formula; symmetry; functional; DOS at the Fermi level [per eV per atom]
Ca2AgSb; Fm-3m; r2SCAN+rVV10; 0.041
Sr2TaPt7P3; I-4m2; DFT (r2SCAN); 0.47
Al2RhHf; Cmcm; DFT (r2SCAN); 0.46
BaZnIn; P63/mmc; DFT (r2SCAN); 0.25
TaTi2; P-1; DFT (r2SCAN); 1.21
IrTiBa; P4/nmm; DFT (r2SCAN); 0.91
Rh2Pt3Cu; P4/mmm; DFT (r2SCAN); 1.12
Mn4Pt15Zn; P4/mmm; DFT (r2SCAN); 0.75